Calculated properties

Ga2Mn2S5 (P-3m1); r2SCAN+rVV10; V_zz at the Mn nucleus: 0.195 ×10²¹ V/m²; electric field gradient asymmetry η at the manganese nucleus: 0.63; Mn quadrupolar coupling constant C_Q (absolute value): 1.56 MHz; highest nuclear quadrupole resonance frequency of manganese: 0.438 MHz; V_zz at the Ga nucleus: -6.35 ×10²¹ V/m²; electric field gradient asymmetry η at the gallium nucleus: 0.01
Sc3PdGe3 (C2/m); DFT-r2SCAN; V_zz at the Pd nucleus: 4.54 ×10²¹ V/m²; electric field gradient asymmetry η at the palladium nucleus: 0.32; Pd quadrupolar coupling constant C_Q (absolute value): 72.4 MHz; highest nuclear quadrupole resonance frequency of palladium: 21.3 MHz
NaPH2 (C2/c); DFT-r2SCAN; V_zz at the H nucleus: 1.72 ×10²¹ V/m²; electric field gradient asymmetry η at the hydrogen nucleus: 0.17; H quadrupolar coupling constant C_Q (absolute value): 0.119 MHz; highest nuclear quadrupole resonance frequency of hydrogen: 0.094 MHz
In4Sn2Bi (R-3m); DFT-r2SCAN; V_zz at the Sn nucleus: -0.67 ×10²¹ V/m²; electric field gradient asymmetry η at the tin nucleus: 0.00; V_zz at the Bi nucleus: -19.2 ×10²¹ V/m²; electric field gradient asymmetry η at the bismuth nucleus: 0.00; Bi quadrupolar coupling constant C_Q (absolute value): 196 MHz; highest nuclear quadrupole resonance frequency of bismuth: 32.7 MHz